a-InGaZnO₄ (cooling rate 270 K/ps), O atom (bonded to 1 In and 3 Zn; 3.61 Å from the defect) at an O vacancy holding two H (charge +2; as one H on metal and a hydroxyl; the missing O was bonded to 2 In and 2 Zn; nearest metals Zn at 1.7 Å, Zn at 1.9 Å, In at 2.9 Å, In at 3.4 Å and Ga at 3.5 Å) / r2SCAN (remark: not checked against measurements; a learned potential made the glass; includes a lasting rearrangement of the glass; without the cell's charged background, about 0.2 eV higher per unit of positive charge; with the core hole its sign may differ) / O 1s XPS binding energy shift (initial-state approximation) referenced to the mean of all O sites in the defect-free film: 0.64 eV / initial-state contribution to the O 1s binding energy shift, referenced to the same atom with no defect present: 0.51 eV
amorphous In-Ga-Zn oxide (In:Ga:Zn = 1:3:2), O atom (bonded to 1 In, 1 Ga and 1 Zn; 3.00 Å from the defect) at an O vacancy (charge +2; the missing O was bonded to 1 In, 1 Ga and 1 Zn; nearest metals In at 2.4 Å, Zn at 2.4 Å, Ga at 3.2 Å, Ga at 3.3 Å and In at 3.4 Å) / r2SCAN (remark: not checked against measurements; a learned potential made the glass; includes a lasting rearrangement of the glass; without the cell's charged background, about 0.2 eV higher per unit of positive charge; with the core hole its sign may differ) / O 1s XPS binding energy shift (initial-state approximation) referenced to the mean of all O sites in the defect-free film: 0.18 eV / initial-state contribution to the O 1s binding energy shift, referenced to the same atom with no defect present: 0.68 eV